Calculated properties

Within r2SCAN+rVV10, the band of the bend of OH bonded to Si (mixed with the Si-O stretch of OH bonded to Si; the lower in wavenumber of 2 such; 4 modes per cell) at the reacting site before the step O-H* + SiMe3Cl → O-SiMe2Cl* + CH4 on (101) surface of α-cristobalite SiO2 with 4.9 Q³ silanols/nm² (1.6 nm² per periodic cell) (remark: not checked against measurements) is found to have an infrared band strength per cell for out-of-plane polarisation of 400 km/mol.
an isolated Al adatom on tetragonal D0_22 Al3Hf(112) with Al termination (most stable rearrangement of the surface atoms found with 1×1 periodicity) was studied in GGA-PBEsol (remark: the same calculation in r2SCAN missed its lab check on pure metals' adatoms), where its energy barrier to migration parallel to [11-1] equals 0.82 eV, its activation energy for diffusion along [11-1] (formation + migration), stoichiometric crystal at 300 °C equals 1.37 eV, its hopping barrier across [11-1] equals 0.72 eV and its diffusion activation energy Q = E_f + E_m across [11-1], stoichiometric crystal at 300 °C equals 1.27 eV.